Calculated properties

orthorhombic Ti4Ta4SiGe3 in No. 38, lattice fixed to that of Zr4Ta4SiGe3 | HSE03 | density of states N(E) averaged over approximately EF ± 0.4 eV: 0.505 states/eV per atom
rhombohedral Ge2SiC in No. 160 | GAM | density of states N(E) averaged over approximately EF ± 0.4 eV: 0.079 states/eV per atom
monoclinic VPd in No. 10 | DFT-LDA (remark: doubtful: the cells may differ in a second way, such as a distortion that only some of them made, so their differences needn't come from the stated change) | density of states N(E) averaged over approximately EF ± 0.4 eV: 1.040 states/eV per atom
cubic HfCu3S4 in No. 215 | AM05 | density of states N(E) averaged over approximately EF ± 0.4 eV: 0.723 states/eV per atom
orthorhombic Ba2Zn2SiPb in No. 38 | HSE06 hybrid DFT | density of states N(E) averaged over approximately EF ± 0.4 eV: 0.273 states/eV per atom
In3Ga3N5As in P3m1 | rSCAN | density of states N(E) averaged over approximately EF ± 0.4 eV: 0.147 states/eV per atom
rhombohedral Cu4Ni2Sn3Sb3 in No. 155 | DFT (PBEsol) | density of states N(E) averaged over approximately EF ± 0.4 eV: 0.401 states/eV per atom
hexagonal niobium monosulfide in No. 187 | DFT-LDA | density of states N(E) averaged over approximately EF ± 0.4 eV: 0.562 states/eV per atom